## α-cristobalite SiO2(101) with 4.9 single silanols per nm², reaction O-H* + POCl3 → O-POCl2* + HCl (first ligand exchange), 1.63 nm² cell
r²SCAN+rVV10 results
TS bond length of the new H-Cl bond: 1.80 angstrom
TS bond length of the new P-O bond: 1.76 angstrom
saddle-point distance R(O···H) of the bond broken in the reaction: 1.05 angstrom
saddle-point distance R(P···Cl) of the bond broken in the reaction: 2.40 angstrom